Computed values

## inverse spinel Ga$_{2}$NiO$_{4}$ in Imma
r2SCAN+U results
calculated Kane energy parameter of the lowest vertical band-to-band transition: 0.00 eV
calculated absorption onset offset E$_{onset}$ − E$_{g}$: 1.40 eV
Δn at 589 nm: 0.013
n at 589 nm: 2.07